Simulation summary

* the aqueous reaction HOCl + GeH2(GeH3)2 → HCl + GeH2(GeH3)(OGeH3), undissociated molecules at 1 mol/L in pure water, no explicit solvent: DLPNO-CCSD(T)/CBS//B3LYP-D4 plus ωB97M-V/SMD solvation (remark: checked against only a few measurements) Gibbs energy of reaction at 25 °C -256.9 kJ/mol